First-principles data

## tetragonal CaRuPtSi2 (I-4m2, #119), germanium on the silicon site, 1 in 10
r²SCAN results
substitution energy: 0.52 eV

## tetragonal SrRuSn3 (I4mm, #107), gallium on the tin site (6-fold site), 1 in 15
HSE results
substitution energy: -0.10 eV

## tetragonal Si5GeSn4 (I-4m2, #119), boron on the silicon site (site 3 of 3), 1 in 15
LDA results
remark: doubtful: it includes the strain energy of another functional's geometry
substitution energy: 1.20 eV

## rhombohedral Zr4RhCu3 (R-3m, #166), platinum on the rhodium site, 1 in 4
SOGGA results
remark: doubtful: it includes the strain energy of another functional's geometry
substitution energy: -0.41 eV

## monoclinic RhCuSe4 (P2/m, #10), zinc on the copper site, 1 in 4
GGA-PBEsol results
substitution energy: -0.21 eV

## trigonal Pd2AuSnSb (P3m1, #156), gallium on the tin site, 1 in 6
PET-OMat-S (machine-learned potential) results
substitution energy: -0.25 eV

## monoclinic Cd2Si2PAs3 (C2, #5), selenium on the phosphorus site, 1 in 4
GGA-PBEsol results
substitution energy: 0.60 eV

## orthorhombic CdZn2S3 (Imm2, #44), gallium on the cadmium site, 1 in 5
GGA-PBEsol results
substitution energy: 1.09 eV

## orthorhombic TaNb2Mo3 (Cmm2, #35), vanadium on the tantalum site, 1 in 4
HSE results
remark: doubtful: it includes the strain energy of another functional's geometry
substitution energy: 0.11 eV

## cubic Ra2ScWO6 (Fm-3m, #225), tantalum on the tungsten site, 1 in 4
r²SCAN results
substitution energy: -3.35 eV

## tetragonal VW2B2 (P4/mbm, #127), carbon on the boron site, 1 in 12
HSE results
substitution energy: 2.23 eV

## IrNiSi4 (R-3m), Ge substituting for Si (4-fold site), 1 in 16
r2SCAN+SOC results
substitution energy: 0.68 eV

## monoclinic Y5ZrN6 (C2/m, #12), oxygen on the nitrogen site (site 1 of 2), 1 in 18
LDA results
remark: doubtful: it includes the strain energy of another functional's geometry
substitution energy: -2.57 eV

## B20 NiSi (P213), Cu substituting for Si, 1 in 16
r²SCAN results
substitution energy: -1.21 eV

## In4AlP4Sb (I-4m2), Se substituting for P (next to 4 In), 1 in 12
AM05 results
remark: doubtful: it includes the strain energy of another functional's geometry
substitution energy: 0.20 eV

## ZrPd6Bi (P4/mmm), Pb substituting for Bi, 1 in 4
vdW-DF2 results
remark: doubtful: it includes the strain energy of another functional's geometry
substitution energy: -0.44 eV

## monoclinic In2GaAs3 (Pm, #6), tin on the arsenic site (site 3 of 6), 1 in 12
HSE results
remark: doubtful: it includes the strain energy of another functional's geometry
substitution energy: 1.85 eV

## 4Ha-niobium diselenide, tin on the niobium site (site 1 of 3), 1 in 16
rev-vdW-DF2 results
remark: doubtful: it includes the strain energy of another functional's geometry
substitution energy: 3.69 eV

## NbSiSe (P4/nmm), Zn substituting for Si, 1 in 8
LDA results
remark: doubtful: it includes the strain energy of another functional's geometry
substitution energy: 0.70 eV

## Cu2CdGeTe4 (I-42m), Pt substituting for Cu, 1 in 8
GGA-PBEsol results
substitution energy: 0.45 eV

## monoclinic SrCa5Te6 (C2/m, #12), iodine on the tellurium site (site 1 of 2), 1 in 18
r2SCAN+SOC results
remark: doubtful: it includes the strain energy of another functional's geometry
substitution energy: 0.84 eV

## tetragonal Li2InAlSe4 (I-42m, #121), germanium on the indium site, 1 in 4
r2SCAN+rVV10 results
substitution energy: 1.82 eV

## tetragonal HfRhNiZn (I-4m2, #119), zirconium on the hafnium site, 1 in 8
HSE results
substitution energy: 0.09 eV

## monoclinic Ti2Ni3Si4 (P21/c, #14), zirconium on the titanium site, 1 in 8
r²SCAN results
substitution energy: -0.33 eV

## cubic Mn2CoAl (F-43m, #216), cadmium on the manganese site (next to 4 Co and 4 Mn), 1 in 16
GGA-PBEsol results
remark: doubtful
substitution energy: 2.23 eV

## wurtz-stannite Ag2CdGeS4, vanadium on the silver site, 1 in 8
r²SCAN results
substitution energy: 0.14 eV

## BaBi2F12 (P-1), Cl substituting for F (site 4 of 6), 1 in 24
rVV10 results
substitution energy: 1.60 eV

## Hf4Ti4C5 (R3m), Cl substituting for C (site 3 of 3), 1 in 10
HSE results
substitution energy: 0.74 eV

## hexagonal SrHOCl (P63mc, #186), tellurium on the chlorine site, 1 in 8
TPSS results
remark: doubtful: it includes the strain energy of another functional's geometry
substitution energy: 3.71 eV

## kotulskite (palladium monotelluride) (P63/mmc, #194), phosphorus on the palladium site, 1 in 16
SevenNet-0 (machine-learned potential) results
substitution energy: 1.25 eV

## trigonal TaMn3 (P3m1, #156), molybdenum on the tantalum site (next to 13 Mn and 3 Ta), 1 in 9
GGA-PBEsol results
remark: not the ground state; doubtful
substitution energy: 0.36 eV

## hexagonal Mg2Ga (P63/mmc, #194), calcium on the magnesium site, 1 in 36
r2SCAN+D3(BJ)-ATM results
substitution energy: -1.06 eV